Calculated properties

1. Na2GaAlO4 [P-3m1]: SevenNet-l3i5 (machine-learned potential) minimum optical phonon frequency ω$_{min}$ at the Γ point (imaginary modes negative) -153.5 1/cm
2. GaAl$_{2}$PAs$_{2}$ [P3m1, trigonal]: GGA-PBEsol minimum optical phonon frequency ω$_{min}$ at the Γ point (imaginary modes negative) 60.15 1/cm, mean clamped-ion dielectric constant 10.29
3. SnGe7Pb4 [Cm]: PET-MAD-S 1.6 (machine-learned potential) minimum optical phonon frequency ω$_{min}$ at the Γ point (imaginary modes negative) 23.38 1/cm
4. InGa3S4 [P3m1]: SevenNet-l3i5+D3(BJ) (machine-learned potential) minimum optical phonon frequency ω$_{min}$ at the Γ point (imaginary modes negative) 14.72 1/cm
5. ZB gallium arsenide, +1.5% equibiaxial strain in (110), other strain components zero: DFT-LDA minimum optical phonon frequency ω$_{min}$ at the Γ point (imaginary modes negative) 259.8 1/cm
6. Ta2TiVO8 [Imm2]: PET-OMat-S (machine-learned potential) minimum optical phonon frequency ω$_{min}$ at the Γ point (imaginary modes negative) 71.28 1/cm
7. BaSrNI [R3m, rhombohedral]: PET-OMAD-S (machine-learned potential) minimum optical phonon frequency ω$_{min}$ at the Γ point (imaginary modes negative) 54.84 1/cm
8. Li$_{2}$BiNbO$_{6}$ [R-3, rhombohedral]: SevenNet-l3i5 (machine-learned potential) minimum optical phonon frequency ω$_{min}$ at the Γ point (imaginary modes negative) 112.2 1/cm
9. HfTi$_{3}$O$_{8}$ [Cmmm, orthorhombic], +1% biaxial strain parallel to (001): GGA-PBEsol minimum optical phonon frequency ω$_{min}$ at the Γ point (imaginary modes negative) -92.45 1/cm, mean clamped-ion dielectric constant 6.986, long-wavelength index of refraction (isotropic average) 2.643
10. AgHgN [P-6m2, hexagonal]: DFT-LDA minimum optical phonon frequency ω$_{min}$ at the Γ point (imaginary modes negative) 49.23 1/cm
11. WMoO$_{2}$S$_{2}$ [P-6m2, hexagonal], pressure: 6 GPa: PBE+D3(BJ) minimum optical phonon frequency ω$_{min}$ at the Γ point (imaginary modes negative) 38.39 1/cm
12. MgCdGa$_{4}$O$_{8}$ [F-43m, cubic]: GGA-PBEsol minimum optical phonon frequency ω$_{min}$ at the Γ point (imaginary modes negative) 129.5 1/cm, mean clamped-ion dielectric constant 4.093, long-wavelength index of refraction (isotropic average) 2.023, n$_{e}$ − n$_{o}$ 0.000
13. fluorite zirconia, pressure: 6 GPa: GGA-PBE minimum optical phonon frequency ω$_{min}$ at the Γ point (imaginary modes negative) 247.3 1/cm, mean clamped-ion dielectric constant 5.782, long-wavelength index of refraction (isotropic average) 2.405, n$_{e}$ − n$_{o}$ 0.000; vs measured: ZrO2 (cubic, Fm-3m) at ambient pressure: electronic permittivity = 4.8, refractive index = 2.17; ZrO2 (phase not stated) at ambient pressure: size of the birefringence = 0.07
14. WMo [Cmmm, orthorhombic], uniaxial [001] strain of +0.5%: GGA-PBEsol minimum optical phonon frequency ω$_{min}$ at the Γ point (imaginary modes negative) 141.4 1/cm
15. 2H-aluminum nitride, -2.4% biaxial strain parallel to (10-10): GGA-PBEsol minimum optical phonon frequency ω$_{min}$ at the Γ point (imaginary modes negative) 233.8 1/cm, mean clamped-ion dielectric constant 4.524; vs measured: unstrained AlN (P63mc): electronic permittivity = 4.6
16. InAlBN$_{3}$ [P3m1, trigonal]: PET-OMat-S (machine-learned potential) minimum optical phonon frequency ω$_{min}$ at the Γ point (imaginary modes negative) -50.19 1/cm
17. Ti4Fe2CN [P-3m1]: SevenNet-0 (machine-learned potential) minimum optical phonon frequency ω$_{min}$ at the Γ point (imaginary modes negative) 73.14 1/cm
18. InAlSb2 [P-4m2]: PBE+D3(BJ) minimum optical phonon frequency ω$_{min}$ at the Γ point (imaginary modes negative) 47.48 1/cm
19. InGa$_{5}$As$_{6}$ [R3, rhombohedral]: GFN1-xTB (tight binding) minimum optical phonon frequency ω$_{min}$ at the Γ point (imaginary modes negative) 39.93 1/cm
20. 4H-Ag [P63/mmc]: GGA-PBEsol minimum optical phonon frequency ω$_{min}$ at the Γ point (imaginary modes negative) 52.54 1/cm
21. GeSi11 [Pmm2], +1% uniaxial strain along [010]: MACE-MPA-0 (machine-learned potential) minimum optical phonon frequency ω$_{min}$ at the Γ point (imaginary modes negative) 88.43 1/cm
22. CaCoOS [Cmcm, orthorhombic]: MACE-MPA-0 (machine-learned potential) minimum optical phonon frequency ω$_{min}$ at the Γ point (imaginary modes negative) -108.6 1/cm
23. BaSrBiCl [P4/mmm, tetragonal]: GGA-PBEsol minimum optical phonon frequency ω$_{min}$ at the Γ point (imaginary modes negative) 11.52 1/cm
24. GeBi$_{2}$Te$_{4}$ [I-4m2, tetragonal]: GGA-PBE minimum optical phonon frequency ω$_{min}$ at the Γ point (imaginary modes negative) -95.67 1/cm
25. TaNbS$_{4}$ [P-6m2, hexagonal], +2.4% equibiaxial strain in (0001), other strain components zero: rVV10 minimum optical phonon frequency ω$_{min}$ at the Γ point (imaginary modes negative) 26.57 1/cm
26. In$_{6}$SbAs$_{2}$P$_{3}$ [P31m, trigonal], -2% biaxial strain parallel to (0001): PET-MAD-S 1.6 (machine-learned potential) minimum optical phonon frequency ω$_{min}$ at the Γ point (imaginary modes negative) 47.80 1/cm
27. Ge$_{3}$Hf$_{3}$N$_{8}$ [P-6, hexagonal]: PET-OMAD-S+D3(BJ) (machine-learned potential) minimum optical phonon frequency ω$_{min}$ at the Γ point (imaginary modes negative) 50.70 1/cm
28. SnO$_{2}$ (tin dioxide) [Fd-3m, cubic]: GGA-PBEsol (remark: doubtful) minimum optical phonon frequency ω$_{min}$ at the Γ point (imaginary modes negative) -124.8 1/cm
29. Co$_{4}$HfZrSi$_{4}$ [C2/m, monoclinic]: SevenNet-0 (machine-learned potential) minimum optical phonon frequency ω$_{min}$ at the Γ point (imaginary modes negative) 77.12 1/cm
30. K$_{3}$SI [R3, rhombohedral]: PBE+D3(BJ) minimum optical phonon frequency ω$_{min}$ at the Γ point (imaginary modes negative) 30.60 1/cm
31. Ti3Cu2Al2 [I4mm]: MACE-MPA-0 (machine-learned potential) minimum optical phonon frequency ω$_{min}$ at the Γ point (imaginary modes negative) 91.53 1/cm
32. TiAgGa$_{2}$ [Fm-3m, cubic]: GGA-PBE minimum optical phonon frequency ω$_{min}$ at the Γ point (imaginary modes negative) 123.8 1/cm